When an O atom (neighbours Zn at 1.92 Å (which has 4 O), Zn at 1.95 Å (4 O), Zn at 1.99 Å (4 O), Zn at 2.03 Å (4 O); 3.13 Å from the defect) at an O vacancy (charge +2; the missing O was bonded to 2 In and 2 Zn; nearest metals In at 2.2 Å, In at 2.4 Å, Zn at 2.7 Å, Zn at 2.9 Å and Zn at 3.1 Å) in non-crystalline InGaZnO<sub>4</sub> formed by cooling at 270 kelvin per picosecond is calculated with LAK with a full core hole on r2SCAN geometries (remark: such values missed their lab check; a learned potential made the glass), the O K-edge XANES onset shift (same atom, with defect minus without) is -0.12 eV and the O K-edge absorption centroid shift relative to the same atom without the defect is 0.04 eV.